1. ordered W0.5Mo0.5O3 (space group P21, No. 4), +1% (001) biaxial strain: PBE0@PBE calculated smallest direct gap 3.479 eV
2. Nb2Cr2CN (space group P4mm), -0.75% biaxial strain in the (001) plane: DFT-PBEsol calculated bandgap 0.00 eV